{"formula": "PdZrGe", "sg": "No. 186", "xc": "DFT-PBEsol", "transverse speed of sound in a polycrystal [km/s]": 2.782, "elastic Debye temperature [K]": 358.1}
{"formula": "CrN", "sg": "No. 139", "xc": "DFT-r2SCAN", "transverse speed of sound in a polycrystal [km/s]": 5.624, "elastic Debye temperature [K]": 890.7}
{"formula": "Ni6VGe6", "sg": "No. 191", "xc": "DFT-PBEsol", "transverse speed of sound in a polycrystal [km/s]": 3.044, "elastic Debye temperature [K]": 434.2}
{"formula": "ZnCaAs", "sg": "No. 12", "xc": "DFT-PBEsol", "transverse speed of sound in a polycrystal [km/s]": 2.441, "elastic Debye temperature [K]": 289.3}